Calculated properties

With r2SCAN meta-GGA, we obtain for a substitutional Ba impurity at the Hf site adjacent to a substitutional Sn impurity at the Hf site in monoclinic HfO$_{2}$ (remark: some electrons of Ba_Hf–Sn_Hf(-4) may be the host's own; the host may rearrange around Ba_Hf–Sn_Hf(-4)) a metastable trap level E$_{t}$ − E$_{v}$ (3−/4−) of 3.96 eV.